First-principles data

- an extra S atom in amorphous Ti35Si22N43, in one cell, at the highest saddle of the easiest endless path, with nearby atoms N 1.95, Ti 2.35, Ti 2.46, Ti 2.48, Ti 2.50, Ti 2.93 Å away: r²SCAN (remark: a learned potential made the glass) q_Bader(S) -0.74 e, rough estimate of the partial volume of sulfur 11.4 Å3, difference in total cell moment, with added S minus host alone -1.71 μ_B, largest displacement magnitude among host atoms (on Ti) 1.30 Å
- cubic Sc-Al compound ScAl (Pm-3m, #221), S bound to the Al vacancy, S with 1 Al and 4 Sc neighbors: r²SCAN S Bader charge -1.73 e, QTAIM atomic basin volume of S 23.4 Å3
- bare Ge(100), with buckled dimers (p(2×2)), S atom (in SH; bonded to H, and to Ge of the surface) of the adsorbed product of the step H2S → SH* + H* (H2S dissociates at a bond to H), coverage 0.78 per nm²: r2SCAN on r2SCAN+rVV10 geometries (remark: the product may have lower forms) Bader charge on S in the ground state -0.37 e, Bader charge on S in the core-hole state, including the charge of the hole -0.25 e, increase in the adsorbate's Bader electron population with the core hole (an overestimate of the charge transfer) 0.47
- 2H-MoS2 (P63/mmc), N on S's site next to Ti on Mo's site, 2H polytype, at the measured lattice, charge -1: r²SCAN mean Bader charge per atom for 2 S atoms lying 4.1 Å from the defect center -0.65 e, Mo Bader charge (one atom, 4.1 Å from the defect center) 1.27 e